Calculated properties

one H2O molecule on free-standing pristine monolayer InSe, at the physisorption minimum by r2SCAN+rVV10 -> longest O-H bond length in the molecule 0.966 Å, maximum displacement d_max of any atom in the sheet 0.06 Å, M_tot (spin) 0.00 μ_B
one H2O molecule on free-standing graphene with a divacancy whose 4 rim atoms are replaced by O, at the physisorption minimum by r2SCAN+rVV10 -> longest O-H bond length in the molecule 0.967 Å, maximum displacement d_max of any atom in the sheet 0.03 Å, M_tot (spin) 0.00 μ_B